Calculated properties

When the Si⁺ + SiH3O + 2e⁻ product channel in the electron ionization of gas-phase Si(OSiH3) is calculated with ωB97M-V//ωB97X-D3(BJ) (remark: not checked against measurements), the thermodynamic threshold (T = 0 K) is 13.12 eV.